Simulation summary

Formula  Space group  System  Theory  Remark  Result  measured
InSbO2F4  P21/c  -  r2SCAN+rVV10  -  modulus of elasticity in shear 46 GPa; Young's modulus 112 GPa  -
FeAsO4  P3121  -  r2SCAN+U  -  volumetric mass density 3.66 g/cm3; E_hull (compound itself excluded from the hull) 24 meV atom⁻¹  FeAsO4 (monoclinic, P21/c): density = 4.32 g/cm³ (single crystal, specific gravity)
Ti2TaC2Sb2  R-3m  -  r2SCAN meta-GGA  -  B0 57 GPa  -
GaSiSe  R-3m  -  r2SCAN+rVV10  -  net magnetic moment μ 0.00 μB per atom  -
Sc2GaTe(0 0 1) surface  I41/amd  -  r2SCAN meta-GGA  -  workfunction 3.81 eV  -
ZrAuCd  Pnma  -  r2SCAN meta-GGA  -  volumetric mass density 11.00 g/cm3; E_coh per atom 3.73 eV atom⁻¹; DOS at EF 0.52 per eV per atom  -
KY2Th6Al14Te2  R-3m  -  r2SCAN meta-GGA  -  net magnetic moment μ 0.00 μB per atom  -
MgSO3  R-3  -  r2SCAN meta-GGA  -  mean atomic volume 11.8 Å3/atom  -
RbGeOF(0 1 0) surface  Pna21  -  r2SCAN meta-GGA  -  surface energy 0.07 J/m²  -
Ba2SiTe4  P21/m  -  r2SCAN+rVV10  -  B0 26 GPa  -
Ca3Cu12BeO16  Fmm2  -  HSE06 hybrid DFT  -  ΔEf -1.16 eV atom⁻¹  -
MgIn2Se4  I-4  -  r2SCAN+rVV10  -  ΔEf -0.91 eV atom⁻¹  -
CoZr4(AsO4)6  R-3  gap: HSE06, wavelength: 589, thickness: 500  r2SCAN+U with independent particles and HSE06's gap, where absorption reaches 1 per μm  0.89 eV above the gap  optical absorption edge taken at α = 1 μm⁻¹ 6.04 eV  -
Lu2Se3(01-12) surface  R-3c  -  r2SCAN meta-GGA  -  sulfur adsorption energy calculated with the r²SCAN functional 0.45 eV  -
Sr2HfO4  Pbca  -  r2SCAN meta-GGA  -  ΔEf -3.45 eV atom⁻¹  -
Ba3Ge2S2  P2/c  -  HSE06 hybrid DFT  -  calculated band gap Eg 0.49 eV  -
CaHg2O2  C2/m  -  r2SCAN meta-GGA  -  mean atomic volume 18.4 Å3/atom  -
Mg4In5  Cmmm  -  r2SCAN+rVV10  -  ΔEf -0.13 eV atom⁻¹  -
CoRu3Si4  Im-3m  (100) surface  r2SCAN meta-GGA  -  workfunction 4.61 eV  -
ZrAl2Ge(1 1 4) surface  I4/mmm  -  r2SCAN meta-GGA  -  workfunction 4.34 eV  -
Ga3Cl7  Pna21  -  r2SCAN+rVV10  -  modulus of elasticity in shear 6 GPa; Young's modulus 15 GPa  -
Ti5W4O12(PO4)7  P1  -  r2SCAN+U  -  ΔEf -2.58 eV atom⁻¹  -
BiBO3(10-14) surface  R-3c  -  r2SCAN meta-GGA  -  surface energy 0.17 J/m²  -
Cs4KTiWO3F9  Pm  (001) surface  r2SCAN meta-GGA  -  surface energy 0.26 J/m²  -
La4Pt6O19  I23  -  r2SCAN meta-GGA  -  volumetric mass density 9.05 g/cm3; E_hull (compound itself excluded from the hull) -15 meV atom⁻¹; E_coh per atom 5.36 eV atom⁻¹; DOS at EF 0.33 per eV per atom  -
CuAlTeS  I212121  -  HSE06 hybrid DFT  -  ΔEf -0.69 eV atom⁻¹  -
Fe2Sn  R-3m  -  r2SCAN meta-GGA  -  modulus of elasticity in shear 51 GPa; Young's modulus 133 GPa  -
Ti6Mo2N9  Immm  -  r2SCAN meta-GGA  -  volumetric mass density 5.93 g/cm3; E_coh per atom 6.33 eV atom⁻¹; DOS at EF 0.33 per eV per atom  -
Fe5Si3  P63/mcm  (10-12) surface  r2SCAN meta-GGA  -  workfunction 4.69 eV  -
RbCuTe  P4/nmm  -  r2SCAN+rVV10  -  ΔEf -0.59 eV atom⁻¹  -
InTaO2  P63/mmc  -  r2SCAN+rVV10  -  modulus of elasticity in shear 68 GPa; Young's modulus 173 GPa  -
CuAu-ordered Ga0.5Al0.5N  -  -  HSE06 hybrid DFT  -  ΔEf -1.02 eV atom⁻¹  -